Sr3Cu2O6 in I4/mmm; r²SCAN; ρ: 5.50 g/cc; ΔE vs. competing phases: 62 meV per atom; cohesive energy: 4.73 eV per atom; D(EF): 0.17 per eV per atom
CuPtAsS2 in Cmc21; r²SCAN; ρ: 7.55 g/cc; ΔE vs. competing phases: -46 meV per atom; cohesive energy: 4.15 eV per atom; vs experiment: CuPtAsS2 (daomanite, Ama2): density 7.57 g/cm³
Li7W5O16 in Cm; r²SCAN; ρ: 7.16 g/cc; ΔE vs. competing phases: 65 meV per atom; cohesive energy: 5.72 eV per atom; D(EF): 0.02 per eV per atom
Cd2FeSbO6 in R3; r²SCAN+U; ρ: 6.69 g/cc; ΔE vs. competing phases: -3 meV per atom
LaMn6Ge6 in Cmmm; r²SCAN; ρ: 6.95 g/cc; ΔE vs. competing phases: 102 meV per atom; cohesive energy: 3.83 eV per atom; D(EF): 0.35 per eV per atom
Ag2Au2In in C2/c; r²SCAN; ρ: 13.24 g/cc; ΔE vs. competing phases: 20 meV per atom; cohesive energy: 3.13 eV per atom; D(EF): 0.29 per eV per atom
Fe2CoPt5 in Pbam; r²SCAN; ρ: 16.78 g/cc; ΔE vs. competing phases: 0 meV per atom; cohesive energy: 5.60 eV per atom; D(EF): 0.47 per eV per atom
La3GaO6 in Cmc21; r²SCAN; ρ: 6.13 g/cc; ΔE vs. competing phases: -7 meV per atom; cohesive energy: 6.50 eV per atom
Mn4Fe3Al in Fmmm; r²SCAN; ρ: 6.85 g/cc; ΔE vs. competing phases: 110 meV per atom; cohesive energy: 3.80 eV per atom; D(EF): 0.60 per eV per atom
Y3SiN2 in P63/mmc; r²SCAN; ρ: 5.11 g/cc; ΔE vs. competing phases: 158 meV per atom; cohesive energy: 5.88 eV per atom; D(EF): 0.17 per eV per atom
Ta5S2 in I4/mmm; r²SCAN+rVV10; ρ: 13.54 g/cc; ΔE vs. competing phases: 36 meV per atom; cohesive energy: 7.44 eV per atom; D(EF): 0.40 per eV per atom
Ba4TiBi4 in P-43n; r²SCAN+rVV10; ρ: 6.31 g/cc; ΔE vs. competing phases: 5 meV per atom; cohesive energy: 3.68 eV per atom
Tc3Ni in P63/mmc; r²SCAN; ρ: 11.10 g/cc; ΔE vs. competing phases: -62 meV per atom; cohesive energy: 5.98 eV per atom; D(EF): 0.51 per eV per atom
HfVO4 in C2/m; r²SCAN; ρ: 6.27 g/cc; ΔE vs. competing phases: 59 meV per atom; cohesive energy: 6.89 eV per atom
HfIrGe in Pnma; r²SCAN; ρ: 14.93 g/cc; ΔE vs. competing phases: -79 meV per atom; cohesive energy: 6.68 eV per atom; D(EF): 0.58 per eV per atom
Zr2TaC3 in I4/mmm; GGA-PBEsol; ρ: 9.17 g/cc; ΔE vs. competing phases: 27 meV per atom; D(EF): 0.24 per eV per atom
CaIn3 in P63/mmc; r²SCAN+rVV10; ρ: 6.29 g/cc; ΔE vs. competing phases: 40 meV per atom; cohesive energy: 2.95 eV per atom; D(EF): 0.37 per eV per atom
CuMg2AlSe4 in I-4; r²SCAN; ρ: 3.96 g/cc; ΔE vs. competing phases: 15 meV per atom; cohesive energy: 3.73 eV per atom
Hf3Sn in I4/mmm; BEEF-vdW; ρ: 12.31 g/cc; ΔE vs. competing phases: 0 meV per atom; D(EF): 0.60 per eV per atom
α-Cs2MoO4 in Pnma; r²SCAN; ρ: 4.35 g/cc; ΔE vs. competing phases: -164 meV per atom; cohesive energy: 4.91 eV per atom; vs experiment: density 4.36 g/cm³ (orthorhombic, ceramic, 298 K, theoretical density from X-ray lattice parameters, powder XRD)
CuIn3Sb2Te2 in P-4m2; r²SCAN; ρ: 5.74 g/cc; ΔE vs. competing phases: 11 meV per atom; cohesive energy: 2.89 eV per atom
LiNdTi2O6 in Pmc21; r²SCAN; ρ: 5.06 g/cc; ΔE vs. competing phases: 13 meV per atom
TiNi3-type ThPd3; r²SCAN; ρ: 12.36 g/cc; ΔE vs. competing phases: -100 meV per atom; cohesive energy: 5.51 eV per atom; D(EF): 0.22 per eV per atom
ordered InTe0.5Se0.5 in P-6m2; r²SCAN+rVV10; ρ: 5.58 g/cc; ΔE vs. competing phases: 19 meV per atom; cohesive energy: 3.15 eV per atom
BaCuSn3 in Cmmm; r²SCAN; ρ: 6.70 g/cc; ΔE vs. competing phases: 33 meV per atom; cohesive energy: 3.53 eV per atom; D(EF): 0.38 per eV per atom
Mg3TeSe2 in Cmc21; r²SCAN+rVV10; ρ: 3.51 g/cc; ΔE vs. competing phases: 20 meV per atom; cohesive energy: 3.53 eV per atom
Ga4SnO8 in C2/m; r²SCAN; ρ: 5.81 g/cc; ΔE vs. competing phases: 10 meV per atom; cohesive energy: 4.90 eV per atom
SrZnO2 in Pnma; r²SCAN; ρ: 5.58 g/cc; ΔE vs. competing phases: -13 meV per atom; cohesive energy: 4.54 eV per atom
ZrSnO4 in Cmmm; r²SCAN; ρ: 6.06 g/cc; ΔE vs. competing phases: 41 meV per atom; cohesive energy: 6.15 eV per atom
Ti3Nb3N in Fd-3m; r²SCAN; ρ: 6.67 g/cc; ΔE vs. competing phases: 273 meV per atom; cohesive energy: 5.80 eV per atom; D(EF): 1.05 per eV per atom
LaZrPt in P4/nmm; r²SCAN; ρ: 9.08 g/cc; ΔE vs. competing phases: -38 meV per atom; cohesive energy: 6.00 eV per atom; D(EF): 0.78 per eV per atom
ordered Sn0.75Ge0.25O2 in Immm; r²SCAN; ρ: 6.77 g/cc; ΔE vs. competing phases: 35 meV per atom; cohesive energy: 4.85 eV per atom